Calculated properties

MgPt2Al (space group I4/mmm) was studied in hybrid DFT (HSE06), where its θD from the mean sound velocity equals 335.1 K.
Within PET-MAD-S 1.6 (machine-learned potential), MgZnSe2 (space group R-3m) (remark: without LO-TO splitting) is found to have an ω_max(Γ) of 276 1/cm.
Within hybrid DFT (HSE06), Cd2STe (space group P-4m2) (+2.4% uniaxial strain along [100]) is found to have a computed VBM–CBM gap of 1.33 eV.
Cu₂BeBr₂Cl₂ (space group #42) was studied in DFT-PBEsol, where its speed of sound (longitudinal, polycrystalline) equals 3.491 km s⁻¹, its isotropic aggregate VS equals 1.837 km s⁻¹ and its θD from the mean sound velocity equals 221.3 K.